Computed values

| formula | space group | method | heat of formation [eV atom⁻¹] |
|---|---|---|---|
| GaB<sub>3</sub>P<sub>2</sub>Sb<sub>2</sub> | Amm2 | DFT (PBEsol) | 0.17 |